| Crystal | Case | Functional | Remark | log10 of the uptake rate ratio of Mo(110) to Si3N4 at 150 °C | log10 of the uptake rate ratio of Mo(110) to Si3N4 at 250 °C | log10 of the uptake rate ratio of Mo(110) to Si3N4 at 350 °C |
|---|---|---|---|---|---|---|
| clean Mo(110) vs. a-Si3N4 bearing 4.3 NH2/nm² and 4.3 NH/nm² | initial uptake of Mo(CO)6 after the inhibitor hexafluoroacetylacetone (enol) (100 Pa; a layer with a one-molecule gap in each cell wherever it stays), precursor at 10 Pa | transition-state theory on r2SCAN+rVV10 (no better than guessing on published processes) | this method missed its lab check on sticking probabilities; first steps on ideal surfaces, not a film's selectivity; one patch of a glass that a learned potential made; the slab has a lower form; this approach missed its lab check on selectivity; uptake on Mo(110) is rough | 13.8 | 11.8 | 10.1 |